Simulation summary

crystal; space group; case; theory; remark; surface energy σ [J m-2]
tetragonal InAgSiS4; I-4; (100) surface; DFT-r2SCAN; -; 0.44
NaZr2N3; C2/m; (10-1) surface; DFT-r2SCAN; -; 1.08
orthorhombic GaSi3C3N; Amm2; (011) surface; DFT-r2SCAN; may be polar; 3.18
Li4Ca3Si2N6; C2/m; (100) surface; DFT-r2SCAN; -; 1.33
orthorhombic WNdN3; Pca21; (111) surface; DFT-r2SCAN; may be polar; 1.57
ε-iron monosilicide; -; (100) surface, spin polarisation off; DFT-PBEsol; -; 2.73
triclinic Ba5K2F12; P1; (10-2) surface; r²SCAN+rVV10; -; 0.38
orthorhombic CoSrGe2; Cmcm; (150) surface; DFT-r2SCAN; -; 0.83